Calculated properties

1. ordered Mg$_{0.75}$Zn$_{0.25}$S (Pmn2$_{1}$): DFT-HSE06 calculated direct gap E$_{g}$^dir 4.26 eV
2. Tl4GeS4 (Cc): DFT-HSE06 calculated direct gap E$_{g}$^dir 2.65 eV, calculated band gap with SOC 2.24 eV; vs expt.: Tl4GeS4 (phase not stated): band gap 2.1 eV
3. MgZn$_{2}$Te$_{3}$ (Cc): DFT-HSE06 calculated direct gap E$_{g}$^dir 2.59 eV
4. AgCuP$_{2}$S$_{2}$ (P2$_{1}$/m): DFT-HSE06 calculated direct gap E$_{g}$^dir 0.82 eV, calculated band gap with SOC 0.57 eV
5. In$_{2}$TiO$_{5}$ (Pnma): DFT-HSE06 calculated direct gap E$_{g}$^dir 3.77 eV, calculated band gap with SOC 3.74 eV
6. NbSe$_{2}$Br$_{2}$ (P$\bar{1}$): DFT-HSE06 calculated direct gap E$_{g}$^dir 1.92 eV
7. Ga$_{4}$GeSb$_{2}$Te (I$\bar{4}$2m): DFT-HSE06 calculated direct gap E$_{g}$^dir 0.91 eV, calculated band gap with SOC 0.69 eV
8. chalcopyrite CdGeP$_{2}$ (I$\bar{4}$2d): DFT-HSE06 calculated direct gap E$_{g}$^dir 1.74 eV, calculated band gap with SOC 1.74 eV; vs expt.: band gap 1.8 eV (0 K)